{"compound": "TaGe", "space_group": "Cmcm", "method": "r²SCAN+SOC", "remark": "doubtful", "⟨v_F⟩ [10⁵ m/s]": 3.606}
{"compound": "Pt3Cu", "space_group": "Cmmm", "method": "r2SCAN meta-GGA", "remark": "doubtful", "⟨v_F⟩ [10⁵ m/s]": 4.997}
{"compound": "W2RuNi", "space_group": "Pmm2, no. 25", "system": "+2% uniaxial strain parallel to [001]", "method": "revTPSS", "⟨v_F⟩ [10⁵ m/s]": 3.398}
{"compound": "ordered YTe0.5Se0.5", "space_group": "R3m, no. 160", "system": "-1.5% uniaxial strain parallel to [11-20]", "method": "BEEF-vdW", "remark": "doubtful", "⟨v_F⟩ [10⁵ m/s]": 2.854}
{"compound": "CsCl-type AlPt", "method": "optB88-vdW", "remark": "doubtful", "⟨v_F⟩ [10⁵ m/s]": 9.231}
{"compound": "AlSb (aluminum antimonide)", "space_group": "P6_3/mmc, no. 194", "method": "TM", "⟨v_F⟩ [10⁵ m/s]": 8.549, "energy difference ΔE with respect to the zincblende phase [meV/atom]": 75.09}
{"compound": "BaTeSe2", "space_group": "P4mm, no. 99", "system": "under biaxial strain of +2% in the (001) plane, other dimensions fixed", "method": "HSE06 hybrid DFT", "⟨v_F⟩ [10⁵ m/s]": 4.296}
{"compound": "MgScPtRh", "space_group": "F-43m, no. 216", "method": "AM05", "⟨v_F⟩ [10⁵ m/s]": 4.117}
{"compound": "LaScS2", "space_group": "R3m, no. 160", "system": "with the lattice vectors of LaYS2", "method": "rSCAN", "remark": "doubtful", "⟨v_F⟩ [10⁵ m/s]": 2.990}
{"compound": "YGaSi2", "space_group": "P4/mmm, no. 123", "system": "with the lattice vectors of YGaAl2", "method": "HSE06 hybrid DFT", "remark": "doubtful", "⟨v_F⟩ [10⁵ m/s]": 6.426}
{"compound": "BaSbSi", "space_group": "P-6m2, no. 187", "system": "with the lattice vectors of BaGeSi", "method": "r2SCAN meta-GGA", "remark": "doubtful", "⟨v_F⟩ [10⁵ m/s]": 7.887}
{"compound": "AuCu I", "system": "-2.4% strain along the [001] axis, no transverse cell relaxation", "method": "r2SCAN meta-GGA", "remark": "doubtful", "⟨v_F⟩ [10⁵ m/s]": 9.958}
{"compound": "BaSi (barium monosilicide)", "space_group": "Cmcm, no. 63", "method": "DFT-LDA", "remark": "doubtful", "⟨v_F⟩ [10⁵ m/s]": 3.172}
{"compound": "Sc2VZn", "space_group": "P4/mmm, no. 123", "system": "with the lattice vectors of Sc2NbZn", "method": "r2SCAN meta-GGA", "remark": "doubtful", "⟨v_F⟩ [10⁵ m/s]": 2.512}
{"compound": "TaPdGe", "space_group": "P-6m2, no. 187", "method": "DFT (PBEsol)", "remark": "doubtful", "⟨v_F⟩ [10⁵ m/s]": 3.257}
{"compound": "PtAu2Zn", "space_group": "P4mm, no. 99", "system": "with the lattice vectors of NiAu2Zn", "method": "r2SCAN meta-GGA", "remark": "doubtful: two programs disagree under PBEsol", "⟨v_F⟩ [10⁵ m/s]": 10.52}
{"compound": "VAgSi2", "space_group": "P4/mmm, no. 123", "method": "HISS+SOC", "remark": "doubtful", "⟨v_F⟩ [10⁵ m/s]": 3.864}
{"compound": "Sc2RuIr", "space_group": "P4/mmm, no. 123", "system": "with the lattice vectors of Sc2RuNi", "method": "r²SCAN+rVV10", "⟨v_F⟩ [10⁵ m/s]": 7.344}
{"compound": "BaNa2La", "space_group": "P4/mmm", "method": "BLYP", "remark": "doubtful", "⟨v_F⟩ [10⁵ m/s]": 2.616}
{"compound": "Ca2AgIn", "space_group": "P4/mmm, no. 123", "method": "r²SCAN-L", "remark": "doubtful", "⟨v_F⟩ [10⁵ m/s]": 5.041}
{"compound": "Au3Cd", "space_group": "Pm-3m", "method": "N12-SX", "remark": "doubtful", "⟨v_F⟩ [10⁵ m/s]": 13.53}
{"compound": "Ti3Au", "space_group": "I4/mmm, no. 139", "system": "with the lattice vectors of Ti3Cu", "method": "HISS", "remark": "doubtful", "⟨v_F⟩ [10⁵ m/s]": 2.665}
{"compound": "L12 NiAu3", "method": "vdW-DF-C09", "remark": "doubtful", "⟨v_F⟩ [10⁵ m/s]": 4.411}
{"compound": "MgNbPt2", "space_group": "P4/mmm", "method": "optB88-vdW", "remark": "doubtful", "⟨v_F⟩ [10⁵ m/s]": 5.406}
{"compound": "hexagonal close-packed aluminum", "system": "-0.8% uniaxial strain parallel to [0001]", "method": "HSE06 hybrid DFT", "⟨v_F⟩ [10⁵ m/s]": 16.58, "elastic strain energy [meV/atom]": 0.466, "axial stress under uniaxial loading (tensile positive) [GPa]": -0.937}
{"compound": "CuP", "space_group": "Cmcm, no. 63", "system": "with the lattice vectors of RuP", "method": "DFT (PBEsol)", "remark": "doubtful", "⟨v_F⟩ [10⁵ m/s]": 6.922}
{"compound": "Nb2MoZn", "space_group": "P4/mmm, no. 123", "method": "optB88-vdW", "remark": "doubtful", "⟨v_F⟩ [10⁵ m/s]": 3.934}
{"compound": "ScNb2Si", "space_group": "P4/mmm, no. 123", "method": "LAK", "remark": "doubtful", "⟨v_F⟩ [10⁵ m/s]": 3.144}
{"compound": "NiAs-type titanium monoselenide", "system": "(11-20) plane strained biaxially by -2%", "method": "DFT-LDA", "remark": "doubtful", "⟨v_F⟩ [10⁵ m/s]": 2.324}
{"compound": "CuZn2Ga", "space_group": "P4/mmm, no. 123", "method": "WC", "remark": "doubtful", "⟨v_F⟩ [10⁵ m/s]": 9.421}
{"compound": "Pd2PtSn", "space_group": "P4/mmm, no. 123", "system": "(001) plane strained biaxially by -3%", "method": "HISS", "⟨v_F⟩ [10⁵ m/s]": 3.467, "elastic strain energy [meV/atom]": 27.24, "mean in-plane stress (negative in compression) [GPa]": -9.888}
{"compound": "RuPtGa2", "space_group": "P4/mmm", "method": "LAK", "remark": "doubtful", "⟨v_F⟩ [10⁵ m/s]": 5.951}